First-principles data

Sc2C in #164, (0001) plane strained biaxially by -0.5% | MS-PBEl | N(E) within ~0.2 eV of E_F 0.767 states/eV per atom | mean carrier speed at the Fermi energy 2.183 10⁵ m/s | E(ε) − E(0) 0.760 meV per atom | average in-plane stress (tensile positive) -1.128 GPa
K2GaH5 in #123 | PBEsol | ΔH_f -0.1 eV per atom
HfMoS2Te2 in #156 | r2SCAN+rVV10 (remark: without LO-TO splitting) | highest Γ-point phonon frequency 380 cm⁻¹
HfPdCu in #129 | HSE06 | bulk modulus 148 GPa
FeRu3 in C2/m | r2SCAN (remark: not the ground state) | calculated electronic band gap 0.0 eV
Mo2GaC in #187 | PBEsol | bulk resistivity at room temperature 25 μΩ·cm
ZrMoSe4 in #187 | r2SCAN+rVV10 | ΔH_f -1.0 eV per atom
AlGaNP in #1, +2.25% strain applied along the [100] axis | HSE06 | volume per atom 15 Å³/atom
Hf6MoW2Pd3 in #65 | r2SCAN | D_calc 14.15 g cm⁻³ | mean NN distance 2.849 Å | cell parameter a 4.693 Å | b 14.09 Å | c-axis length 6.576 Å | average bond length from Mo to its 8 closest atoms 2.834 Å
wurtzite-derived Zn3MoN4, (001) plane strained biaxially by -3% | r2SCAN | lowest optical-branch frequency at the BZ center (negative for an imaginary mode) 107.0 cm⁻¹ | mean clamped-ion dielectric constant 7.140 | directionally averaged long-wavelength refractive index 2.672
CsVBr6 in C2/m | r2SCAN+rVV10 | calculated minimum vertical band gap 0.518 eV
Al5As3Sb2 in #160 | LDA (remark: doubtful: it includes the strain energy of another functional's geometry) | ΔH_f -0.3 eV per atom